Calculated properties

compound; system; theory; result
second intermediate in the aqueous cleavage of the Si-Si bond of SiF-Si at a corner of a ten-atom cage cut from silicon and capped with H, as on a (111) face (a cluster model of silicon) by acid hydrolysis with H3O⁺; "3 further explicit waters, etchant at 1 mol/L, associative path; at this point: with the bond broken and a new group on the center"; ωB97M-V/SMD//B3LYP-D4; "partial charge on the central Si from IAO population analysis 1.13 e; IAO-derived partial atomic charge on the Si being displaced -0.21 e; Wiberg bond order (WBO) of the new silicon–oxygen bond 0.73"
the third transition state in the aqueous cleavage of the Si-Si bond of SiH(SiH3)2-SiH3 (a cluster model of silicon) by OH⁻; "4 further explicit waters, etchant at 1 mol/L, associative path; at this point: H transfer"; ωB97M-V/SMD//B3LYP-D4; "partial charge on the central Si from IAO population analysis 0.67 e; IAO-derived partial atomic charge on the Si being displaced -0.06 e"
the fourth transition state in the aqueous cleavage of the Si-Ge bond of SiH3-GeH3 (a cluster model of SiGe) by F⁻ with NH4⁺; "3 further explicit waters, etchant at 1 mol/L, its parts already together, associative path; at this point: H transfer"; ωB97M-V/SMD//B3LYP-D4; "partial charge on the central Si from IAO population analysis 1.03 e; IAO-derived partial atomic charge on the Ge being displaced -0.15 e"